Task: estimate the PBEsol result for tetragonal Fe4CoPt5 (P4/mmm).
Answer: volume 13.3 Å³ per atom